Simulation summary

PET-OMat-S (machine-learned potential) predicts that Ge5Si2C3 (R3m, #160) has a volume of 15 Å³ per atom. DFT-LDA gives a neutral missing Ga atom (v_{Ga}) (6-fold site) in GaAlO3 (Cm, #8) (simulation box of 30 atoms) a net spin moment of the cell of 3 μB and a largest spin moment on one atom of 0.292 μB. PBE+D3(BJ) predicts that a two-dimensional (2D) nanosheet of CuTe2Cl (P21/c, #14) (1L) has an electron affinity of 4.2 eV. AM05 predicts that Fe3Co2Ni (P4/mmm, #123) has a density of states within about 0.4 eV of the Fermi level of 1.066 states/eV per atom, a spin polarisation near the Fermi level of -70.66 % and a largest spin moment on one atom of 2.744 μB. LAK predicts that Mg2VBr6 (P-31m, #162) (remark: doubtful: it includes the strain energy of another functional's geometry) has an energy of formation of -1.7 eV per atom. SevenNet-0 (machine-learned potential) predicts that ordered Ca3Sn0.5Ge0.5O (P4/mmm, #123) has a shear modulus (Hill average) of 31.01 GPa, a Young's modulus (Hill average) of 78.51 GPa, an elastic constant C11 of 101.2 GPa, an elastic constant C12 of 29.79 GPa, an elastic constant C13 of 36.65 GPa and an elastic constant C33 of 94.41 GPa. PET-MAD-S 1.6 (machine-learned potential) gives a neutral missing C atom (v_{C}) (site 1 of 4) in ordered Sn2.5Ge0.5C2 (Cm, #8) (30-atom cell, chemical potentials of the pure elements) (remark: doubtful: it includes the strain energy of another functional's geometry) a defect formation energy of -1.8 eV. DFT (r2SCAN) predicts that the YB4(100) surface (P4/mbm, #127) (14.2 Å thin film) (remark: doubtful: it includes the strain energy of another functional's geometry) has a surface energy of 2.6 J/m². GFN1-xTB (tight binding) predicts that ordered NbMoSe1.5S1.5 (Pm, #6) has a volume of 18 Å³ per atom. PW91 gives the CoFe3(110) surface (P4/mmm, #123) (5.9 Å thin film) a density of states within about 0.2 eV of the Fermi level of 0.855 states/eV per atom, a spin polarisation near the Fermi level of -44.93 % and a largest spin moment on one atom of 2.781 μB. PET-MAD-S 1.6 (machine-learned potential) gives a substitutional Al impurity at the Si site (Al_{Si}) (site 3 of 3) in PbSiC2 (P3m1, #156) (1/12 substitution) a substitution energy of 0.1 eV. DFT (PBE) predicts that the NiCuO4(110) surface (Imma, #74) (6.0 Å thin film) has a work function of 6.5 eV.